Computed values

When the point defect O_i in zinc blende aluminum arsenide (uncharged) is calculated with PBEsol (remark: from a small supercell, whose images affect the defect strongly; rough, as an atom is too loosely held to be harmonic), the radial force constant of the shortest O–Al pair is 20.2 eV/Å², the radial force constant of the shortest O–As pair is 19.9 eV/Å², the O–As stretching force constant for the 2nd nearest As atom is 1.5 eV/Å², the O–Al stretching force constant for the 2nd nearest Al atom is 0.1 eV/Å² and the k_stretch(O–Al) for the 3rd nearest Al is 0.3 eV/Å².